[DFT (r2SCAN)] tetragonal SnAlZn2Ba in I4mm: Fermi-level DOS including spin-orbit effects = 0.34 per eV per atom
[DFT (r2SCAN)] orthorhombic AuMgO2 in Cmmm: Fermi-level DOS including spin-orbit effects = 0.11 per eV per atom
[DFT (r2SCAN)] orthorhombic WCaB4 in Pbam: Fermi-level DOS including spin-orbit effects = 0.09 per eV per atom, binding energy per atom relative to free atoms (SOC included) = 6.11 eV atom⁻¹
[DFT (r2SCAN)] orthorhombic AlPt8Pd2 in Immm: Fermi-level DOS including spin-orbit effects = 0.84 per eV per atom
[DFT (r2SCAN)] MnAu3Ga in Cmcm: Fermi-level DOS including spin-orbit effects = 0.23 per eV per atom
[DFT (r2SCAN)] Sr2BiZrO6 in P21/c: Fermi-level DOS including spin-orbit effects = 0.28 per eV per atom
[DFT (r2SCAN)] Ni5InSb in P4/mmm: Fermi-level DOS including spin-orbit effects = 0.28 per eV per atom
[DFT (r2SCAN)] Tm6Ni2Sn in Immm: Fermi-level DOS including spin-orbit effects = 0.75 per eV per atom